Computed values

crystal	space group	method	result
C₁₆H₂₀Mo₆N₆NiO₂₂	P-1	r2SCAN+rVV10	magnetisation 0.032 T
YCrGa₅	P4/mmm	r²SCAN	magnetisation 0.26 T; spin polarisation at Fermi level -17 %
Ta2CrFe	Cmcm	r²SCAN	magnetisation 0.24 T; spin polarisation at Fermi level 12 %
P₃TeO₉	Cc	r²SCAN	magnetisation 0.065 T